Calculated properties

a mean-field microkinetic model on optB88-vdW//rev-vdW-DF2 (worse than guessing on published processes) gives thermal Rh ALD (precursor: Rh(C2H4)2(acac), reactant: O3, substrate: Rh(100)) (doses: 10 Pa for 2 s then 100 Pa for 10 s, with 5 s purges, acac: acetylacetonate) (remark: this model missed its lab check; the model has no sink for the precursor's carbon, so any that stays limits growth; saturation is unsure, as dense layers rebuild the surface; self-limited growth) a net growth per cycle (GPC) of Rh at 100 °C of 1.6 atoms/nm², a net growth per cycle (GPC) of Rh at 200 °C of 1.9 atoms/nm², a net growth per cycle (GPC) of Rh at 300 °C of 1.6 atoms/nm² and a net growth per cycle (GPC) of Rh at 400 °C of 1.5 atoms/nm².